Calculated properties

PBEsol+DMFT predicts that the (100) surface plane of orthorhombic Co₃Si in No. 59 (film thickness 5.9 Å) has a maximum long-time d-shell magnetic moment in the paramagnetic phase of 0.669 μB, a largest unscreened (instantaneous) d-shell local moment of 1.552 μB and a QP mass enhancement of 2.028. PBEsol+DMFT gives Ag2CoAlF7 in Imma a maximum long-time d-shell magnetic moment in the paramagnetic phase of 2.933 μB and a largest unscreened (instantaneous) d-shell local moment of 2.944 μB. PBEsol+DMFT gives a Cu-on-Si substitution (Cu_Si) in monoclinic lutetium pyrosilicate in No. 12 (1 out of 6) a maximum long-time d-shell magnetic moment in the paramagnetic phase of 1.722 μB and a largest unscreened (instantaneous) d-shell local moment of 1.829 μB. PBEsol+DMFT gives monoclinic Sc₆Mn₃Al₂GaC₃ in No. 12 a maximum long-time d-shell magnetic moment in the paramagnetic phase of 0.546 μB, a largest unscreened (instantaneous) d-shell local moment of 2.060 μB and a QP mass enhancement of 1.391.